First-principles data

strontium silver telluride SrAg2Te2 in P-3m1, p-type transport by HSE06 + spin-orbit coupling => maximum PF/τ at 300 K with a Seebeck coefficient of at least 100 μV/K in magnitude 5.2 ×10¹⁰ W/(m K² s)
lautite (CuAsS), p-type transport by r2SCAN + spin-orbit coupling (remark: The undoped crystal's own electrons and holes change the coefficient by 10 μV/K or more up to 10¹⁹ per cm³ at 300 K, up to 10²⁰ at 600 K and up to 10²⁰ at 900 K, and the second set's often at heavier doping and lower temperature too. Those values, of which some even have their sign reversed, hang on the overlap, and on giving electrons and holes the same relaxation time. r2SCAN can close a real gap. HSE06 gives these bands a gap of 0.57 eV) => (PF/τ)_max (300 K) 5.8 ×10¹⁰ W/(m K² s), (PF/τ)_max (600 K) 22 ×10¹⁰ W/(m K² s), (PF/τ)_max (900 K) 42 ×10¹⁰ W/(m K² s)
AsOF in Cc, electrons by r2SCAN + spin-orbit coupling => maximum PF/τ at 300 K with a Seebeck coefficient of at least 100 μV/K in magnitude 19 ×10¹⁰ W/(m K² s)
Pt3Sb in I4/mmm, electrons by HSE06 + spin-orbit coupling => (PF/τ)_max (300 K) 0.22 ×10¹⁰ W/(m K² s), (PF/τ)_max (600 K) 0.38 ×10¹⁰ W/(m K² s), (PF/τ)_max (900 K) 0.45 ×10¹⁰ W/(m K² s)
Zn(HSeO3)2·2H2O in P21/c, electrons by r2SCAN + spin-orbit coupling => (PF/τ)_max (300 K) 8.9 ×10¹⁰ W/(m K² s), (PF/τ)_max (600 K) 19 ×10¹⁰ W/(m K² s), (PF/τ)_max (900 K) 24 ×10¹⁰ W/(m K² s)
HfOSe in P213, electrons by HSE06 + spin-orbit coupling => (PF/τ)_max (300 K) 16 ×10¹⁰ W/(m K² s), (PF/τ)_max (600 K) 37 ×10¹⁰ W/(m K² s), (PF/τ)_max (900 K) 51 ×10¹⁰ W/(m K² s)
orthorhombic LaScO3, conduction electrons by HSE06 + spin-orbit coupling => maximum PF/τ at 300 K with a Seebeck coefficient of at least 100 μV/K in magnitude 5.6 ×10¹⁰ W/(m K² s)
4H-CdBr2, conduction electrons by HSE06 + spin-orbit coupling => (PF/τ)_max (300 K) 2.1 ×10¹⁰ W/(m K² s), (PF/τ)_max (600 K) 6.0 ×10¹⁰ W/(m K² s), (PF/τ)_max (900 K) 11 ×10¹⁰ W/(m K² s)
WSeS in P-6m2, electrons by HSE06 + spin-orbit coupling => (PF/τ)_max (300 K) 8.8 ×10¹⁰ W/(m K² s), (PF/τ)_max (600 K) 20 ×10¹⁰ W/(m K² s), (PF/τ)_max (900 K) 36 ×10¹⁰ W/(m K² s)
hafnium zirconium palladium arsenide HfZr2Pd4As4 in Pm, conduction electrons by r2SCAN + spin-orbit coupling (remark: The undoped crystal's own electrons and holes change the coefficient by 10 μV/K or more up to 10²¹ per cm³ at 300 K, up to 10²¹ at 600 K and up to 10²¹ at 900 K, and the second set's often at heavier doping and lower temperature too. Those values, of which some even have their sign reversed, hang on the overlap, and on giving electrons and holes the same relaxation time. r2SCAN can close a real gap. HSE06 gives these bands no gap) => (PF/τ)_max (300 K) 0.99 ×10¹⁰ W/(m K² s), (PF/τ)_max (600 K) 2.9 ×10¹⁰ W/(m K² s), (PF/τ)_max (900 K) 3.0 ×10¹⁰ W/(m K² s)
yttrium zinc fluoride YZnF5 in C2/c, p-type transport by r2SCAN + spin-orbit coupling => (PF/τ)_max (300 K) 18 ×10¹⁰ W/(m K² s), (PF/τ)_max (600 K) 30 ×10¹⁰ W/(m K² s), (PF/τ)_max (900 K) 36 ×10¹⁰ W/(m K² s)
hexagonal TmH3 in P-3c1, conduction electrons by HSE06 => (PF/τ)_max (300 K) 2.6 ×10¹⁰ W/(m K² s), (PF/τ)_max (600 K) 7.2 ×10¹⁰ W/(m K² s), (PF/τ)_max (900 K) 13 ×10¹⁰ W/(m K² s)
ZnSnF4 in P-1, holes by r2SCAN + spin-orbit coupling => (PF/τ)_max (300 K) 9.4 ×10¹⁰ W/(m K² s), (PF/τ)_max (600 K) 19 ×10¹⁰ W/(m K² s), (PF/τ)_max (900 K) 27 ×10¹⁰ W/(m K² s)
ordered Cs0.4Li0.6I in C2/m, conduction electrons by r2SCAN + spin-orbit coupling => (PF/τ)_max (300 K) 6.3 ×10¹⁰ W/(m K² s), (PF/τ)_max (600 K) 15 ×10¹⁰ W/(m K² s), (PF/τ)_max (900 K) 22 ×10¹⁰ W/(m K² s)
Na2H4Te2O7 in P-1, conduction electrons by r2SCAN + spin-orbit coupling => (PF/τ)_max (300 K) 10 ×10¹⁰ W/(m K² s), (PF/τ)_max (600 K) 16 ×10¹⁰ W/(m K² s), (PF/τ)_max (900 K) 19 ×10¹⁰ W/(m K² s)
ordered Mg0.5Cd0.5SnAs2 in I-4, conduction electrons by HSE06 + spin-orbit coupling => maximum PF/τ at 900 K with a Seebeck coefficient of at least 100 μV/K in magnitude 4.8 ×10¹⁰ W/(m K² s)